DFT results

Calculations on CCCHCHCCO on the (111) surface of molybdenum with rev-vdW-DF2 yield a smallest bond length between C of the adsorbate and Mo of the surface of 2.18 angstrom, a smallest bond length between O of the adsorbate and Mo of the surface of 2.02 angstrom, a longest C–C bond in the adsorbed species of 1.48 angstrom, a C–H bond length in the adsorbate of 1.09 angstrom and a C–O bond length in the adsorbate of 1.35 angstrom.

Calculations on CH2C adsorbed on Mo/N-terminated β-Mo2N(001) with rev-vdW-DF2 yield a smallest bond length between C of the adsorbate and Mo of the surface of 2.19 angstrom, an intra-adsorbate C–C bond length of 1.44 angstrom and a C–H bond length in the adsorbate of 1.10 angstrom.

Calculations on surface-bound CH$_{3}$CHCH on silicon-terminated Mo$_{5}$Si$_{3}$(110) with rev-vdW-DF2 yield a smallest bond length between C of the adsorbate and Mo of the surface of 2.12 angstrom, a C–H bond length in the adsorbate of 1.10 angstrom and a longest C–C bond in the adsorbed species of 1.50 angstrom.

With r2SCAN+rVV10, we obtain for 3-hexyne adsorbed on bare α-MoO3(010) (adsorbed without dissociation, 0.77/nm²) (remark: electrons probably enter the slab's conduction band, so it's sensitive to the cell and method; a bond of the surface opens) a shortest C_ads–Mo_surf bond distance of 2.22 angstrom, a shortest C_ads–O_surf bond distance of 1.30 angstrom, a largest C-C bond length change, adsorbed minus free molecule of 0.230 angstrom and a largest Δr(C–H) upon adsorption of -0.014 angstrom.

Calculations on CH2NH adsorbed on Si-terminated Mo3Si(110) with rev-vdW-DF2 yield a smallest bond length between C of the adsorbate and Mo of the surface of 2.22 angstrom, a smallest bond length between N of the adsorbate and Si of the surface of 1.81 angstrom, a smallest bond length between N of the adsorbate and Mo of the surface of 2.27 angstrom, a C–H bond length in the adsorbate of 1.09 angstrom, a C–N bond length in the adsorbate of 1.41 angstrom and a N–H bond length in the adsorbate of 1.03 angstrom.